In₃Al₂NP₄ [Cm], (010)-oriented surface, 3.9 Å film by DFT-HSE06 -> IP 6.24 eV
PbCdSnS3 [P3m1], (11-20) surface, 6.0 Å film by DFT-r2SCAN -> IP 4.93 eV
aluminum selenide Al₂Se₅ [C2/m], 2D sheet, 2 layers by HSE06+D3 -> IP 5.96 eV
SrW2O6 [C2/m], (010) surface, 4.4 Å film by DFT-HSE06 -> IP 7.10 eV
ordered AlAs₀.₄Sb₀.₆ [Cm], (010)-oriented surface, 8.4 Å film by rev-vdW-DF2 -> IP 5.22 eV
ordered GeS₀.₂Se₀.₆Te₀.₂ [R3m], (112̄0)-oriented surface, 7.9 Å film by DFT-PBEsol -> IP 4.79 eV
indium gallium aluminum phosphide InGa₃Al₂P₆ [C2], (100)-oriented surface, 5.9 Å film by N12-SX -> IP 5.94 eV
Ga₃NAsSb [Cm], (010)-oriented surface, 5.7 Å film by MGGAC -> IP 5.52 eV
SnGeTe2 [Cm], (010) surface, 6.4 Å film by HISS -> IP 4.87 eV
RbScTe2 [P63/mmc], (11-20) surface, 10.6 Å film by DFT-HSE06 -> IP 4.47 eV
Li2H6PtO6 [P-3], sheet, 1 layer by HSE06+D3 -> IP 5.92 eV
iron arsenide FeAs₄ [C2/m], (010)-oriented surface, 11.2 Å film by DFT-r2SCAN -> IP 5.03 eV
SrS₂O₆ [R3], 2D sheet, 1 layer by DFT-PBEsol -> IP 8.20 eV
RbScGeBr₆ [P312], (112̄0)-oriented surface, 10.5 Å film by DFT-PBEsol -> IP 6.25 eV
AgSbS [Pnma], (100) surface, 12.3 Å film by mBEEF -> IP 5.04 eV
nickel molybdenum oxide NiMoO₄ [Cmcm], (110)-oriented surface, 4.7 Å film by DFT-HSE06 -> IP 8.48 eV
Sr4CaS5 [I4/mmm], (100) surface, 8.4 Å film by DFT-HSE06 -> IP 4.82 eV
cadmium zinc oxide CdZn₂O₃ [I4̄m2], (100)-oriented surface, 8.3 Å film by r²SCAN+D4 -> IP 5.76 eV
RbBr₂Cl [Cm], (010)-oriented surface, 12.8 Å film by DFT-HSE06 -> IP 7.29 eV
ordered In₀.₂₅Al₀.₇₅As₀.₇₅Sb₀.₂₅ [R3m], (112̄0)-oriented surface, 4.2 Å film by DFT-HSE06 -> IP 5.84 eV
SrBeSbH [P3m1], (11-20) surface, 12.6 Å film by DFT (LDA) -> IP 4.45 eV
Y₂Ge₃N₄O₃, film, in (100) orientation,, about 8 Å thick (on the ordered crystal's own axes), with Sb for the outermost N by HSE03 -> IP 4.32 eV
Hg2SiS4 [I-42m], (101) surface, 15.1 Å film by r²SCAN+D3(BJ) -> IP 6.44 eV
CsTiSeS2 [P-1], (110) surface, 13.7 Å film by DFT-PBEsol -> IP 4.05 eV
ordered WS₁.₅Se₀.₅ [P2₁/m], 2D sheet, 1 layer by DFT (LDA) (remark: doubtful) -> IP 5.98 eV
LaIrSbO6 [P312], (11-20) surface, 5.3 Å film by HSEsol (remark: doubtful: this k-mesh is coarse for a metal) -> IP 6.64 eV
Ba2MgAsSb, (100) film, about 10 Å thick (on the ordered crystal's own axes), with Sr for the outermost Ba by PBEsol+D3(BJ) -> IP 3.28 eV
Cd₂ZnS₂Te [Imm2], (010)-oriented surface, 8.4 Å film by DFT-r2SCAN -> IP 5.32 eV
sodium actinium lead sulfide NaAcPb₂S₄ [I4/mmm], (100)-oriented surface, 5.9 Å film by DFT-PBEsol -> IP 4.42 eV
iridium bismuth selenide IrBiSe [P2₁3], (001)-oriented surface, 12.6 Å film by HSE12s+SOC -> IP 4.80 eV
Ge₅Te₆ [C2/m], (110)-oriented surface, 11.6 Å film by DFT-HSE06 (remark: doubtful: this k-mesh is coarse for a metal) -> IP 4.96 eV
Fr₂NbSeBr₅ [I4mm], (100)-oriented surface, 15.1 Å film by TM -> IP 6.06 eV